Computed values

| compound | space group | functional | mean atomic volume [Å³ per atom] |
|---|---|---|---|
| In8Al2As8BiSb | Pm | r²SCAN | 29.0 |
| K2Na2PbO4 | C2/m | r²SCAN | 16.9 |
| NiNa2KO2 | I4/mmm | PET-OMat-S (machine-learned potential) | 17.0 |
| PdRb2P2 | Cmcm | PBEsol | 28.0 |
| W2Mo8AlNi | P-1 | PBEsol | 15.0 |
| AuFeLa3 | C2/m | PBEsol | 26.2 |
| In3Zn6YLa2Mg3 | F222 | r²SCAN | 22.0 |
| Sc4Mn4Si3Ge | Pm | HSE06 | 17.7 |
| In2Sc4LuY3N10 | C2 | HSE06 | 12.8 |
| Cu4SnPb7 | P-43m | PBEsol | 24.2 |
| BaCaAuO2Cl | P2/m | HSE06 | 22.6 |
| ordered Cd0.2Zn0.8Te | Cm | r2SCAN+D4 | 29.4 |
| Rh3CuNi4 | Cmmm | PBEsol | 11.8 |
| SnSc5Se4 | I4/m | r²SCAN | 21.5 |
| ordered SiSbTe0.5S2.5 | P1 | r2SCAN+D3(BJ) | 25.0 |
| GaHf4Si | I422 | PBEsol | 18.7 |